Relaxed structures from a DFT study of the reaction Zr-O + NH3 → Zr-NH2 + H-O of one molecule with one Zr-O bond in amorphous Zr2Al2O7

They can include metastable forms, forms that only their symmetry keeps from distorting, and reference structures, such as a clean host or a free molecule. Many lattices were held, and may come from another functional. Learned potentials proposed many of the starting structures, and made any amorphous part.

A cell of the film after the reaction (20 Al, 3 H, 1 N, 70 O and 20 Zr atoms), relaxed in r2SCAN+rVV10:
114
Lattice="10.9056 -0.0565 -0.1702 -0.058 10.5838 0.0321 -0.1712 0.032 10.5591" pbc="T T T"
O 3.315 5.087 0.083
Al 2.25 9.554 0.126
Zr 9.919 5.435 0.221
O 5.961 6.37 0.203
Zr 4.013 7.071 0.167
O 6.119 3.777 0.396
O 0.601 4.066 0.64
O 4.016 9.116 0.663
O 8.631 7.063 0.834
O 9.168 0.102 1.047
Zr 6.92 10.189 1.187
O 2.317 6.986 1.341
Zr 4.854 2.204 1.396
Zr 10.43 2.518 1.39
O 7.302 1.834 1.603
Al 6.075 5.16 1.576
O 3.179 1.044 1.754
Zr 2.075 4.979 1.775
O 6.414 8.363 1.987
O 2 9.494 1.966
O 9.233 4.039 2.091
O 5.395 0.312 2.223
O 3.34 3.436 2.304
O 4.641 5.964 2.299
O 0.155 6.045 2.38
Al 3.788 9.905 2.396
O 0.369 0.897 2.456
Zr 8.335 7.745 2.687
Zr 1.165 7.923 2.75
O 10.257 8.778 2.826
Al 9.711 10.509 2.813
O 5.777 3.578 2.876
O 7.077 5.991 2.885
O 0.792 3.43 3.12
O 7.996 9.899 3.099
Al 5.493 7.28 3.297
Zr 2.081 1.637 3.363
Zr 7.532 2.566 3.463
O 4.134 8.452 3.531
O 9.388 1.544 3.729
Zr 10.324 4.733 3.805
O 2.611 5.621 3.801
Zr 4.244 4.357 4.119
O 3.288 0.117 4.185
O 9.286 6.658 4.206
O 8.342 4.094 4.461
O 6.877 7.903 4.474
O 6.628 1.206 4.622
O 3.256 2.661 4.707
O 1.669 8.127 4.709
O 5.346 5.98 4.972
Al 3.44 9.103 5.145
Zr 7.075 9.848 5.065
O 0.931 0.951 5.214
Zr 7.535 5.882 5.157
Al 10.327 1.758 5.256
O 0.559 5.963 5.335
Al 2.319 6.487 5.332
O 9.268 9.528 5.435
Zr 4.648 1.376 5.573
O 5.472 3.341 5.596
O -0.07 3.49 5.719
O 5.095 9.88 5.661
Zr 10.462 7.795 5.818
H 9.498 4.192 6.101
O 3.63 7.564 6.225
O 9.242 5.073 6.463
O 2.807 5.171 6.47
O 9.238 1.33 6.583
N 8.506 7.263 6.633
O 2.355 9.562 6.743
Al 1.711 0.591 6.768
H 7.924 8.076 6.779
O 6.825 5.003 6.975
O 3.242 1.407 7.141
Zr 0.81 4.817 7.213
Zr 4.905 6.015 7.174
O 7.378 9.753 7.154
Al 9.146 10.156 7.213
Al 6.083 3.307 7.3
O 5.679 1.566 7.424
O 0.678 6.872 7.555
H 8.607 6.91 7.582
O 10.463 8.978 7.594
O 0.653 1.474 7.901
Al 3.193 8.395 7.863
Al 8.341 4.716 8.003
O 4.781 4.2 8.198
O 6.295 7.293 8.166
Al 6.307 9.027 8.336
O 7.551 3.092 8.4
O 10.113 4.129 8.444
O 4.604 9.476 8.391
Zr 9.671 2.144 8.487
O 1.859 3.661 8.625
O 3.818 6.796 8.655
Zr 4.381 0.847 8.82
O 9.121 0.204 8.895
Al 0.438 8.039 9.034
Al 3.44 4.078 9.304
O 2.186 8.347 9.342
Al 1.668 1.953 9.355
O 8.194 5.773 9.361
O 2.454 0.354 9.53
O 3.56 2.465 10.047
O -0.047 6.692 10.039
Al 7.175 7.125 9.986
O 6.995 8.972 9.971
O 5.954 1.167 10.183
O 0.15 1.596 10.342
Al 10.064 10.514 10.329
Al 7.124 2.622 10.381
O 8.871 2.801 10.395
O 0.263 9.288 10.431

A cell of the film with the gas or its products, at a minimum along the reaction's path (20 Al, 3 H, 1 N, 70 O and 20 Zr atoms), relaxed in r2SCAN+rVV10:
114
Lattice="10.9056 -0.0565 -0.1702 -0.058 10.5838 0.0321 -0.1712 0.032 10.5591" pbc="T T T"
O 5.758 6.172 -0.05
O 9.124 2.981 0.026
O 5.777 3.332 0.042
Zr 3.884 6.977 0.065
Al 7.331 6.866 0.196
Al 2.32 9.452 0.249
O 3.669 4.794 0.314
Zr 9.91 5.303 0.541
O 0.635 3.98 0.733
O 4.125 8.898 0.76
O 9.147 0.02 1.061
Al 5.494 4.803 1.136
O 8.845 6.988 1.147
Zr 6.921 9.788 1.104
O 7.359 4.685 1.244
O 2.268 6.723 1.287
H 7.855 1.609 1.354
Zr 4.849 1.828 1.36
Zr 10.544 2.397 1.52
O 3.253 0.713 1.761
Zr 2.108 4.758 1.877
O 6.6 7.901 1.866
O 2.12 9.231 2.068
O 5.557 -0.006 2.332
O 0.487 0.7 2.323
N 7.563 1.822 2.306
O 3.227 3.105 2.308
O 9.414 3.904 2.432
O 4.753 5.8 2.397
O 0.186 5.87 2.547
Al 3.892 9.651 2.511
H 6.861 1.179 2.709
O 5.56 3.398 2.729
Zr 1.179 7.721 2.82
O 10.36 8.703 2.849
Al 9.783 10.392 2.82
H 8.368 1.576 2.965
Zr 8.497 7.7 3.013
O 8.05 9.738 3.132
O 0.861 3.227 3.228
Zr 7.52 3.898 3.18
Zr 2.152 1.412 3.417
O 7.266 5.919 3.418
Al 5.585 7.028 3.416
O 4.241 8.236 3.633
O 9.627 1.321 3.78
O 2.581 5.483 3.81
Zr 10.477 4.565 4.143
Zr 4.223 4.186 4.187
O 3.325 10.496 4.249
O 9.453 6.682 4.499
O 6.879 7.945 4.531
O 6.635 1.099 4.741
O 3.321 2.457 4.74
O 1.576 7.914 4.783
O 8.562 4.249 4.892
O 5.353 5.835 4.977
Al 3.592 8.961 5.241
Zr 7.159 9.875 5.229
O 1.032 0.802 5.273
Al 10.412 1.615 5.345
Al 2.366 6.344 5.359
Zr 7.567 6.191 5.549
Zr 4.781 1.254 5.618
O 0.651 5.777 5.599
O 9.3 9.214 5.641
O 5.5 3.298 5.656
O 5.151 9.759 5.813
O 0.112 3.336 5.854
Zr 10.611 7.601 6.081
O 3.605 7.391 6.218
O 2.98 4.916 6.316
O 9.324 1.141 6.67
Al 1.795 0.462 6.842
O 2.352 9.386 6.808
O 7.039 4.81 6.999
O 9.104 6.398 6.976
Zr 4.868 5.726 7.067
O 3.346 1.212 7.21
O 6.335 7.166 7.217
Al 6.274 3.159 7.33
O 7.436 9.648 7.313
Zr 1.054 4.594 7.354
Al 9.188 9.965 7.372
O 5.785 1.445 7.529
O 1.018 6.731 7.746
O 10.469 8.759 7.822
O 0.745 1.448 7.935
Al 3.133 8.135 7.875
Al 8.557 5.032 7.993
O 10.11 4.117 8.113
O 4.917 4.013 8.199
Al 6.378 8.593 8.214
O 4.664 9.117 8.446
Zr 9.646 2.1 8.544
O 7.683 3.068 8.509
O 3.802 6.553 8.581
Zr 4.503 0.52 8.83
O 2.08 3.589 8.798
O 9.219 0.15 8.992
Al 0.469 7.841 9.222
Al 1.78 1.782 9.391
O 2.475 0.107 9.505
Al 3.775 3.77 9.484
O 2.249 8.16 9.496
O 8.022 5.468 9.637
O 10.681 6.436 9.912
O 7.005 8.493 9.907
O 3.536 2.119 10.079
Al 7.341 3.755 10.207
O 0.189 1.559 10.375
Al 10.166 10.443 10.42
O 5.82 0.63 10.458
O 0.328 9.163 10.575

A cell of the film with the gas or its products, at a minimum along the reaction's path (20 Al, 3 H, 1 N, 70 O and 20 Zr atoms), relaxed in r2SCAN+rVV10:
114
Lattice="10.9056 -0.0565 -0.1702 -0.058 10.5838 0.0321 -0.1712 0.032 10.5591" pbc="T T T"
O 5.902 0.541 -0.074
O 9.17 3.004 -0.016
O 5.783 3.395 -0.009
O 0.491 9.1 0.036
Zr 3.954 6.987 0.138
Al 7.368 7.001 0.19
O 3.694 4.803 0.33
Al 2.314 9.411 0.268
Zr 9.916 5.282 0.518
O 0.664 3.971 0.747
O 4.105 8.92 0.802
O 9.218 0.07 1.084
Al 5.577 4.878 1.133
O 8.901 6.986 1.124
Zr 7.068 9.949 1.085
H 7.977 1.863 1.179
O 7.423 4.65 1.22
O 2.273 6.759 1.305
Zr 4.982 1.908 1.38
Zr 10.549 2.393 1.551
O 6.731 8.022 1.776
O 3.392 0.76 1.866
N 7.276 1.799 1.918
Zr 2.129 4.777 1.872
O 2.104 9.295 2.092
O 4.792 6.076 2.179
O 0.513 0.725 2.4
O 3.27 3.138 2.413
O 9.452 3.941 2.394
Al 3.872 9.643 2.536
O 5.534 10.502 2.49
O 0.228 5.878 2.557
H 7.679 1.274 2.704
O 5.556 3.625 2.696
Zr 1.166 7.75 2.812
O 10.355 8.746 2.867
Al 9.784 10.458 2.879
Zr 8.512 7.712 2.977
Zr 7.564 3.768 3.123
O 0.888 3.248 3.237
O 8.076 9.781 3.166
H 5.978 0.326 3.342
Zr 2.182 1.429 3.43
O 7.268 5.877 3.377
Al 5.571 7.026 3.443
O 9.564 1.456 3.732
O 4.247 8.253 3.676
O 2.672 5.496 3.794
Zr 10.489 4.58 4.127
Zr 4.189 4.118 4.263
O 3.327 10.507 4.322
O 6.488 0.963 4.526
O 9.467 6.674 4.468
O 6.894 7.926 4.502
O 1.619 7.924 4.766
O 3.276 2.439 4.858
O 8.563 4.221 4.854
O 5.352 5.813 4.958
O 0.977 0.789 5.283
Al 10.378 1.655 5.31
Al 2.401 6.345 5.339
Al 3.568 8.954 5.277
Zr 7.156 9.811 5.25
Zr 7.582 6.12 5.484
O 5.569 3.192 5.622
O 0.69 5.784 5.576
O 9.295 9.215 5.644
Zr 4.734 1.218 5.698
O 0.13 3.353 5.848
O 5.151 9.72 5.871
Zr 10.622 7.598 6.071
O 3.61 7.385 6.244
O 3.02 4.905 6.289
O 9.321 1.153 6.657
Al 1.745 0.446 6.849
O 2.322 9.366 6.841
O 9.126 6.387 6.925
O 7.055 4.795 6.984
Zr 4.895 5.766 7.099
O 6.371 7.184 7.208
O 3.301 1.176 7.254
Al 6.281 3.138 7.331
Zr 1.089 4.59 7.345
O 7.442 9.683 7.309
Al 9.201 9.977 7.374
O 5.757 1.42 7.555
O 1.055 6.747 7.724
O 10.473 8.752 7.823
Al 3.105 8.095 7.904
O 0.741 1.45 7.97
Al 8.587 5.048 7.964
O 10.129 4.115 8.078
O 4.914 4.005 8.153
Al 6.384 8.617 8.209
O 7.684 3.037 8.5
O 4.656 9.088 8.479
Zr 9.666 2.115 8.552
O 3.813 6.531 8.611
O 2.111 3.597 8.796
Zr 4.45 0.482 8.876
O 9.239 0.157 8.999
Al 0.481 7.824 9.224
Al 1.796 1.802 9.42
Al 3.826 3.778 9.5
O 2.257 8.14 9.526
O 2.458 0.112 9.571
O 8.071 5.47 9.604
O 7.093 8.601 9.87
O 3.554 2.133 10.113
O -0.19 6.455 10.055
Al 7.368 3.787 10.17
O 0.213 1.556 10.409
O 5.683 6.238 10.43
Al 10.204 10.447 10.414

A cell of the film after the reaction (20 Al, 3 H, 1 N, 70 O and 20 Zr atoms), relaxed in r2SCAN+rVV10:
114
Lattice="10.9056 -0.0565 -0.1702 -0.058 10.5838 0.0321 -0.1712 0.032 10.5591" pbc="T T T"
O 5.89 0.552 -0.088
O 9.181 3.06 -0.027
O 5.773 3.418 -0.019
O 0.472 9.12 0.049
Zr 3.946 7.021 0.109
Al 7.365 7.008 0.178
O 3.695 4.826 0.322
Al 2.309 9.437 0.279
Zr 9.924 5.299 0.493
O 0.669 3.994 0.733
O 4.101 8.944 0.808
O 9.2 0.101 1.067
Al 5.558 4.903 1.122
O 8.907 6.998 1.106
Zr 7.05 9.955 1.064
H 7.968 1.86 1.154
O 7.407 4.684 1.206
O 2.268 6.78 1.295
Zr 4.976 1.92 1.359
Zr 10.548 2.417 1.54
O 6.726 8.027 1.763
O 3.386 0.776 1.866
N 7.269 1.831 1.896
Zr 2.135 4.8 1.859
O 2.102 9.318 2.101
O 4.778 6.089 2.183
O 0.503 0.744 2.382
O 3.265 3.156 2.406
O 9.446 3.965 2.376
O 0.222 5.891 2.539
Al 3.871 9.66 2.544
O 5.532 10.519 2.481
H 7.658 1.292 2.68
O 5.551 3.639 2.689
Zr 1.141 7.771 2.788
O 10.337 8.77 2.835
Al 9.767 10.479 2.857
Zr 8.501 7.726 2.96
Zr 7.559 3.792 3.105
O 8.064 9.795 3.149
O 0.879 3.262 3.224
H 5.98 0.35 3.335
Zr 2.178 1.44 3.424
O 7.262 5.895 3.372
Al 5.563 7.037 3.446
O 9.551 1.471 3.716
O 4.244 8.271 3.686
O 2.647 5.498 3.794
Zr 10.487 4.598 4.106
Zr 4.186 4.132 4.25
O 3.332 10.52 4.327
O 9.467 6.698 4.449
O 6.482 0.979 4.512
O 6.893 7.942 4.501
O 3.27 2.456 4.85
O 8.575 4.238 4.836
O 1.525 7.896 4.753
O 5.352 5.822 4.956
Zr 7.162 9.832 5.238
O 0.966 0.791 5.266
Al 10.365 1.65 5.292
Al 2.358 6.345 5.331
Al 3.61 8.979 5.301
Zr 7.589 6.132 5.477
O 5.565 3.213 5.622
O 0.652 5.772 5.619
O 9.305 9.26 5.623
Zr 4.735 1.243 5.699
O 0.144 3.339 5.822
O 5.168 9.739 5.884
Zr 10.634 7.653 6.041
O 3.583 7.379 6.207
O 2.998 4.902 6.28
O 9.307 1.178 6.648
Al 1.736 0.455 6.833
O 2.305 9.373 6.809
O 9.137 6.447 6.914
O 7.094 4.796 6.98
Zr 4.887 5.786 7.091
O 3.292 1.177 7.242
O 6.367 7.183 7.208
Al 6.285 3.149 7.332
Zr 1.103 4.51 7.292
O 7.444 9.68 7.297
Al 9.192 10.004 7.368
O 5.741 1.432 7.548
O 1.183 6.905 7.668
Al 2.884 7.963 7.848
O 10.466 8.791 7.814
O 0.743 1.494 7.947
O 10.123 4.138 8.039
Al 8.614 5.117 7.955
O 4.921 4.029 8.143
Al 6.366 8.628 8.2
Zr 9.645 2.143 8.547
O 7.665 3.011 8.519
O 4.649 9.079 8.492
O 3.768 6.516 8.594
O 2.123 3.611 8.789
Zr 4.43 0.443 8.858
O 9.233 0.183 8.989
Al 0.459 7.873 9.227
Al 1.796 1.821 9.412
Al 3.838 3.79 9.497
O 2.433 0.128 9.569
O 8.063 5.49 9.59
O 2.239 8.163 9.553
O 10.698 6.401 9.807
O 7.096 8.612 9.861
O 3.547 2.145 10.108
Al 7.359 3.809 10.16
O 0.202 1.582 10.393
O 5.668 6.263 10.414
Al 10.194 10.476 10.408

A cell of the film after the gas was taken out (20 Al, 70 O and 20 Zr atoms), relaxed in r2SCAN+rVV10:
110
Lattice="10.9056 -0.0565 -0.1702 -0.058 10.5838 0.0321 -0.1712 0.032 10.5591" pbc="T T T"
O 5.995 0.637 -0.088
O 9.18 3.063 0.028
O 5.738 3.366 0.024
Al 10.274 10.461 -0.049
O 3.707 4.947 0.185
Al 7.391 6.947 0.212
O 0.405 9.129 0.154
Al 2.264 9.471 0.266
Zr 9.923 5.23 0.545
O 0.715 3.97 0.738
O 4.107 9.004 0.698
Al 5.5 4.883 0.981
O 9.027 0.223 1.099
Zr 6.922 9.871 1.112
O 8.903 6.929 1.183
O 7.339 4.601 1.256
O 2.39 6.81 1.297
Zr 4.871 1.831 1.399
Zr 10.591 2.401 1.54
Zr 2.219 4.819 1.813
O 6.667 7.879 1.849
O 3.244 0.81 1.908
O 2.154 9.301 2.086
O 3.555 3.343 2.189
O 5.583 0.012 2.345
O 0.404 0.671 2.358
O 9.488 3.94 2.404
O 4.949 5.58 2.477
O 0.29 5.839 2.537
Al 3.922 9.665 2.461
Zr 1.012 7.816 2.635
Al 9.676 -0.04 2.821
O 10.253 8.848 2.791
O 5.882 2.92 2.909
Zr 8.515 7.736 3.024
O 0.981 3.153 3.2
Zr 7.633 3.857 3.187
O 7.986 9.791 3.161
O 7.351 5.852 3.441
Al 5.712 6.941 3.38
Zr 2.057 1.242 3.548
O 4.4 8.185 3.491
O 9.501 1.526 3.733
O 2.677 5.338 3.783
Zr 4.359 4.1 4.095
Zr 10.588 4.582 4.116
O 3.32 10.352 4.316
O 9.521 6.758 4.484
O 1.487 7.808 4.537
O 6.951 7.912 4.538
O 3.363 2.374 4.622
O 6.678 1.116 4.909
O 8.688 4.264 4.884
O 5.372 5.855 4.981
Al 3.924 8.849 5.066
Al 2.35 6.314 5.202
Zr 7.227 9.904 5.239
O 0.897 0.761 5.282
Al 10.307 1.676 5.325
Zr 4.784 1.22 5.648
O 0.661 5.806 5.626
Zr 7.65 6.173 5.56
O 5.453 3.306 5.715
O 9.374 9.311 5.673
O 0.179 3.334 5.836
O 5.25 9.704 5.82
O 3.46 7.484 6.123
Zr 10.693 7.734 6.088
O 2.957 4.976 6.324
O 9.291 1.177 6.698
Al 1.614 0.332 6.873
O 1.605 9.159 6.935
O 7.132 4.771 7.001
Zr 4.854 5.758 7.025
O 9.156 6.437 6.953
O 3.277 0.823 7.111
O 6.341 7.153 7.244
Zr 1.079 4.578 7.327
O 7.429 9.662 7.323
Al 6.261 3.167 7.366
Al 9.152 9.98 7.447
O 5.621 1.494 7.589
O 1.06 6.769 7.78
Al 2.599 7.873 7.752
O 0.721 1.472 7.956
Al 8.612 5.123 8.004
O 10.218 8.645 7.973
O 10.106 4.131 8.099
O 4.94 4.103 8.21
Al 6.387 8.6 8.236
O 3.692 6.596 8.477
O 4.708 9.102 8.544
Zr 9.623 2.128 8.565
O 7.632 2.967 8.565
O 2.108 3.585 8.762
Zr 4.426 0.429 8.868
O 9.208 0.185 9.044
Al 0.334 7.872 9.318
Al 1.751 1.81 9.419
O 2.391 0.127 9.549
Al 3.799 3.76 9.48
O 2.128 8.194 9.518
O 8.034 5.468 9.651
O 7.094 8.552 9.919
O 3.499 2.126 10.09
O -0.176 6.442 10.124
Al 7.349 3.719 10.206
O 0.177 1.562 10.411
O 5.623 6.327 10.479
Zr 3.723 7.134 10.459

A cell of the film with the gas or its products, at a minimum along the reaction's path (20 Al, 3 H, 1 N, 70 O and 20 Zr atoms), relaxed in r2SCAN+rVV10:
114
Lattice="10.7148 -0.112 -0.1172 -0.1106 10.9551 0.1812 -0.1167 0.1838 10.5795" pbc="T T T"
O 9.53 2.536 -0.008
O 4.979 0.851 0.155
O 8.942 7.365 0.213
O 7.859 10.705 0.222
Zr 9.92 0.412 0.422
O 7.005 5.432 0.529
O 1.426 7.638 0.521
O 9.593 5.131 0.814
O 3.642 9.1 0.948
Zr 3.081 0.44 1.084
O 0.934 3.381 1.241
O 2.827 5.288 1.236
Al 5.439 5.066 1.299
Al 8.279 6.264 1.503
O 1.006 10.925 1.515
O 7.687 3.02 1.551
O 4.843 6.656 1.706
Zr 5.534 8.562 1.822
O 9.585 9.51 1.923
Zr 9.713 3.46 2.076
Zr 2.766 7.202 2.126
O 10.013 1.358 2.232
O 3.297 2.254 2.182
O 7.428 7.607 2.468
Zr 2.245 3.964 2.688
O 5.441 4.065 2.736
Al 0.505 9.787 2.749
O 6.39 9.933 2.916
O 8.326 5.195 3.03
O 1.712 8.649 3.271
O 3.018 10.963 3.347
Zr 6.888 2.884 3.41
O 0.369 4.314 3.546
O 4.215 8.247 3.522
Zr 8.375 9.147 3.501
O 5.531 1.416 3.591
H 5.761 6.409 3.63
O 2.505 5.906 3.764
Al 9.652 1.007 3.919
Al 3.676 1.589 3.862
O 8.108 0.251 3.979
O 9.023 2.751 4.017
H 5.345 4.976 4.025
H 4.206 6.05 4.025
O 10.5 10.306 4.142
Al 3.073 9.456 4.304
N 5.179 5.962 4.353
O 2.379 2.869 4.511
Al 8.477 6.034 4.542
O 9.371 7.569 4.541
Al 6.194 10.874 4.464
O 7.16 9.123 5.232
O 4.657 9.987 5.151
Zr -0.003 3.608 5.401
O 10.596 1.265 5.487
O 6.822 3.431 5.461
Zr 5.479 7.904 5.528
O 3.885 1.44 5.649
Al 2.388 6.069 5.584
O 7.159 6.42 5.63
O 9.517 5.171 5.681
O 2.063 9.821 5.865
O 6.53 0.618 5.999
O 3.482 7.54 6.026
Al 0.394 10.533 5.962
O 3.837 4.873 6.057
O 1.434 4.669 6.206
O 1.115 7.286 6.174
Al 10.125 7.522 6.219
Zr 5.828 4.958 6.501
Zr 2.996 3.127 6.634
O 9.798 9.292 6.556
O 9.322 3.05 7.04
Al 2.278 8.412 7.04
Zr 7.732 9.933 7.082
Zr 4.488 10.951 7.083
Zr 7.197 2.231 7.216
O 5.697 9.165 7.158
Al 10.291 1.495 7.41
Al 9.075 4.974 7.417
O 8.68 0.718 7.543
O 5.21 3.096 7.486
O 5.495 6.655 7.528
O 1.166 2.584 7.672
O 0.684 11.058 7.693
O 9.625 6.721 7.753
O 7.399 4.526 7.963
O 3.451 1.338 8.062
O 6.102 0.354 8.344
O 3.544 9.225 8.27
O 3.078 4.112 8.647
O 1.179 8.33 8.593
O 7.604 8.68 8.567
Al 1.853 1.108 8.778
Zr 5.345 8.098 8.835
Al 0.415 9.877 8.972
O 9.69 4.669 9.063
O 0.082 1.404 9.403
Zr 4.422 2.75 9.433
O 6.774 2.469 9.494
O 1.272 5.469 9.707
O 3.618 7.148 9.68
Zr 0.59 3.518 9.846
Zr 10.474 6.708 9.752
O 9.752 9.76 9.821
O 1.898 10.469 9.859
Al 6.452 0.759 10.018
Al 3.076 5.445 9.956
Al 2.563 8.71 9.969
Zr 7.914 4.096 10.124
O 2.427 2.117 10.214
Al 8.112 9.092 10.233
O 4.633 4.481 10.472
O 6.252 8.78 10.571

A cell of the film with the gas or its products, at a minimum along the reaction's path (20 Al, 3 H, 1 N, 70 O and 20 Zr atoms), relaxed in r2SCAN+rVV10:
114
Lattice="10.7148 -0.112 -0.1172 -0.1106 10.9551 0.1812 -0.1167 0.1838 10.5795" pbc="T T T"
O 9.526 2.502 0.014
O 4.968 0.78 0.11
O 8.904 7.329 0.237
O 7.878 10.684 0.215
Zr 9.937 0.372 0.371
O 1.361 7.633 0.524
O 6.967 5.407 0.582
O 9.545 5.113 0.949
O 3.585 9.143 0.922
Zr 3.056 0.445 1.036
O 0.952 3.365 1.222
Al 5.33 5.126 1.232
O 2.876 5.306 1.178
O 0.993 10.917 1.504
O 7.697 3.024 1.595
Al 8.214 6.25 1.564
O 4.823 6.768 1.589
Zr 5.499 8.657 1.776
O 9.568 9.474 1.909
O 3.322 2.25 2.091
Zr 9.749 3.382 2.083
Zr 2.745 7.232 2.061
O 9.994 1.293 2.225
O 7.38 7.645 2.482
Zr 2.317 3.975 2.635
O 5.304 4.114 2.649
Al 0.47 9.783 2.726
O 6.374 9.944 2.98
O 3.148 0.069 3.122
O 8.098 5.22 3.172
O 1.704 8.68 3.234
Zr 6.836 3.159 3.42
H 5.878 6.312 3.363
O 0.415 4.258 3.535
O 4.163 8.307 3.478
Zr 8.377 9.149 3.524
O 5.58 1.552 3.606
O 2.545 5.931 3.703
H 4.302 6.014 3.74
Al 3.742 1.641 3.816
Al 9.639 1.012 3.925
O 8.134 0.199 4.047
O 9.019 2.754 4.019
N 5.236 6.136 4.137
Al 3.043 9.535 4.231
O 10.481 10.257 4.155
Al 6.317 0.056 4.258
O 2.605 2.971 4.435
H 5.459 5.196 4.429
O 9.318 7.547 4.635
Al 8.344 6.053 4.691
O 4.67 10.039 5.084
Zr 5.442 8.027 5.265
O 7.242 9.057 5.287
Zr -0.029 3.648 5.402
O -0.054 1.41 5.539
O 6.839 3.508 5.538
Al 2.493 6.031 5.531
O 3.823 1.365 5.631
O 9.473 5.177 5.731
O 6.99 6.414 5.792
O 2.109 9.765 5.826
Al 0.452 10.528 5.928
O 6.49 0.614 6.003
O 3.957 4.871 5.996
O 1.499 4.647 6.123
O 1.206 7.246 6.121
O 3.639 7.431 6.138
Al 10.21 7.476 6.247
Zr 3.046 3.112 6.59
O 9.98 9.245 6.721
Zr 5.814 5.024 6.814
Al 2.346 8.356 7.031
O 9.387 3.065 7.064
O 5.655 9.004 7.09
Zr 7.643 9.916 7.116
Zr 4.474 10.901 7.069
Zr 7.234 2.256 7.176
O 0.854 0.153 7.435
O 8.709 0.713 7.427
Al 10.329 1.504 7.365
O 5.228 3.033 7.496
Al 9.113 4.937 7.492
O 1.207 2.598 7.639
O 9.676 6.678 7.774
O 7.466 4.408 8.031
O 3.478 1.302 8.06
O 3.514 9.255 8.232
O 6.162 0.162 8.327
O 5.589 6.306 8.264
O 3.124 4.128 8.561
O 1.184 8.278 8.551
O 7.59 8.636 8.567
Al 1.847 1.064 8.739
Al 0.271 9.79 8.7
Zr 5.306 8.094 8.867
O 9.659 4.681 9.172
O 0.05 1.417 9.338
Zr 4.413 2.73 9.43
O 6.755 2.403 9.494
O 1.263 5.439 9.68
O 3.508 7.205 9.669
Zr 0.579 3.487 9.837
Zr 10.464 6.697 9.795
O 9.747 9.722 9.755
O 1.785 10.441 9.792
Al 3.073 5.462 9.865
Al 2.466 8.749 9.927
Al 6.449 0.687 9.98
O 2.406 2.109 10.163
Zr 7.873 4.058 10.198
Al 8.116 9.062 10.224
O 4.619 4.479 10.409
O 6.234 8.844 10.561

A cell of the film with the gas or its products, at a minimum along the reaction's path (20 Al, 3 H, 1 N, 70 O and 20 Zr atoms), relaxed in r2SCAN+rVV10:
114
Lattice="10.7148 -0.112 -0.1172 -0.1106 10.9551 0.1812 -0.1167 0.1838 10.5795" pbc="T T T"
O 9.436 2.366 0.057
O 9.302 7.12 0.144
Al 8.476 8.733 0.092
O 4.875 0.773 0.213
Zr 9.881 0.324 0.402
O 1.402 7.501 0.434
O 7.848 10.574 0.381
O 6.958 5.428 0.457
O 9.449 4.835 0.887
O 3.39 9.081 0.965
Zr 2.984 0.376 1.109
O 2.802 5.221 1.204
O 0.879 3.235 1.311
Al 5.402 5.101 1.304
Al 8.32 6.189 1.353
O 4.785 6.737 1.393
O 7.477 7.963 1.5
Zr 5.407 8.564 1.635
O 0.919 10.822 1.571
O 7.56 3.04 1.687
O 9.489 9.3 1.966
Zr 9.637 3.248 2.142
Zr 2.645 7.174 2.086
O 3.265 2.214 2.213
O 9.9 1.177 2.278
Zr 2.228 3.943 2.689
Al 0.361 9.691 2.809
O 5.351 4.42 2.9
O 8.155 5.425 3.017
O 5.98 10.031 3.016
O 3.998 8.28 3.292
O 1.569 8.562 3.306
H 6.542 6.556 3.413
O 3.017 10.907 3.383
Zr 6.721 3.187 3.531
O 0.299 4.236 3.549
H 5.186 9.662 3.509
H 5.272 7.589 3.58
Zr 8.123 8.936 3.566
O 5.488 1.594 3.687
O 2.474 5.849 3.695
N 6.327 7.517 3.682
O 8.004 -0.002 3.906
Al 3.597 1.558 3.891
Al 9.512 0.875 3.968
O 8.921 2.647 4.062
O 10.378 10.172 4.226
Al 2.995 9.367 4.308
Al 6.258 0.131 4.364
O 2.306 2.794 4.534
Al 8.427 5.915 4.643
O 9.281 7.473 4.624
O 4.732 9.875 5.165
Zr 0.066 3.523 5.397
O 10.558 1.196 5.465
Al 2.504 5.992 5.478
O 6.855 3.34 5.623
O 6.943 6.015 5.606
O 7.445 8.945 5.624
O 3.826 1.328 5.67
O 9.497 5.023 5.688
O 4 4.799 5.832
Zr 5.696 7.758 5.789
O 2.049 9.728 5.849
O 3.586 7.47 5.933
Al 0.401 10.479 5.969
O 6.563 0.561 6.051
O 1.186 7.189 6.124
O 1.531 4.621 6.172
Al 10.198 7.447 6.22
Zr 3.03 3.081 6.639
Zr 5.782 4.744 6.765
O 9.986 9.174 6.833
Al 2.343 8.308 6.99
O 9.372 2.968 7.083
Zr 4.521 10.897 7.117
Zr 7.251 2.09 7.336
O 5.747 9.121 7.325
Al 10.342 1.454 7.398
O 0.853 0.119 7.468
O 5.254 2.841 7.506
Al 9.087 4.809 7.451
Zr 7.747 9.788 7.471
O 8.767 0.611 7.567
O 1.228 2.557 7.645
O 5.583 6.598 7.603
O 9.614 6.585 7.672
O 3.485 1.228 8.122
O 7.424 4.364 8.095
O 3.508 9.165 8.207
O 6.232 0.308 8.33
O 3.384 4.149 8.488
O 1.177 8.212 8.541
Al 0.286 9.755 8.745
Al 1.852 1.029 8.78
Zr 5.28 8.046 8.964
O 9.695 4.58 9.116
O 7.471 8.557 9.053
O 0.068 1.385 9.379
Zr 4.486 2.623 9.486
O 6.711 2.303 9.624
O 1.356 5.232 9.618
O 3.543 7.074 9.589
Zr -0.072 6.684 9.688
O 9.732 9.731 9.782
O 1.762 10.385 9.8
Zr 0.504 3.386 9.941
Al 3.126 5.337 9.92
Al 2.465 8.692 9.939
Al 6.298 0.338 10.104
O 2.398 2.101 10.195
Zr 7.849 3.965 10.211
O 5.54 9.508 10.386
O 4.623 4.359 10.555
